Calculated properties

According to optB88-vdW//rev-vdW-DF2, the reaction Ru(CH2CHCCH2)* → Ru* + CH2CHCCH2* on Ru(10-15) (remark: the same calculation in rev-vdW-DF2 missed its lab check) has an activation barrier from the adsorbed reactant of 0.93 eV. According to RPBE//rev-vdW-DF2, the dissociation of adsorbed CH3N(CH)CH2 into adsorbed CH3N(CH)CH and H on Mo(110) has an activation barrier from the adsorbed reactant of 0.53 eV.